First-principles data

| Compound | Symmetry | Method | Result |
|---|---|---|---|
| rhombohedral BaPbF6 (barium hexafluoroplumbate) | R-3, No. 148 | r2SCAN | K0 42 GPa |
| triclinic C13H16Ru | P-1, No. 2 | r2SCAN+rVV10 shifted to the HSE06 gap | static refractive index n(0) 1.90; high-frequency dielectric constant 3.59; real refractive index (589 nm) 1.95; optical anisotropy Δn in the long-wavelength limit 0.241; birefringence at 589 nm 0.297; Abbe number Vd 24 |
| orthorhombic SrYCu10 | Pmmm, No. 47 | r2SCAN | average Bader charge of Sr 1.33 e; average Bader charge of Y 1.75 e; average Bader charge of Cu -0.31 e |
| trigonal Mg6IrPt2 | P-3m1, No. 164 | r2SCAN | DOS at EF 0.33 per eV per atom |
| rhombohedral Li8AmO6 | R-3, No. 148 | r2SCAN | electron density-of-states effective mass 22 mₑ; CB effective density of states at 300 K 2.6e+21 cm⁻³; gap to the next-higher conduction band in the same spin channel 0.00 eV; energy separation to the opposite-spin conduction band minimum 1.81 eV; hole effective mass 3.2 mₑ; m*_DOS,h 3.5 mₑ |
| tetragonal SrPd4In6 | I-42m, No. 121 | r2SCAN | avg. Im ε_inter for λ from 800 to 2500 nm 30 |
| Th3P4-type La3S4 | - | r2SCAN | interband contribution to ε2 at 0.5 eV 6.1; interband contribution to ε2 at 0.75 eV 5.3; interband contribution to ε2 at 1 eV 7.8; interband contribution to ε2 at 1.25 eV 3.0; interband contribution to ε2 at 1.5 eV 2.2; interband contribution to ε2 at 2 eV 2.2 |
| orthorhombic Mg3Ni2Cu | Cmmm, No. 65 | r2SCAN | DOS at EF 0.45 per eV per atom |